Simulation summary

orthorhombic VBa2S3F2 [Pnma] was studied in r2SCAN meta-GGA, where its bulk over shear modulus equals 2.08, its longitudinal sound speed equals 4.22 km/s, its transverse sound speed equals 2.28 km/s, its mean sound speed equals 2.55 km/s, its Debye temperature equals 267 K and its minimum lattice thermal conductivity equals 0.60 W/(m K). orthorhombic ordered Sn0.875Ge0.125O2 [Immm] was studied in r2SCAN meta-GGA, where its bulk over shear modulus equals 2.08, its longitudinal sound speed equals 7.10 km/s, its transverse sound speed equals 3.84 km/s, its mean sound speed equals 4.29 km/s, its Debye temperature equals 562 K and its minimum lattice thermal conductivity equals 1.6 W/(m K).